DFT results

- Y8SiAs4S3 (R-3m), Sb substituting for As (site 1 of 2), 1 in 8: DFT-PBEsol density of states N(E) averaged over approximately EF ± 0.4 eV 0.246 states/eV per atom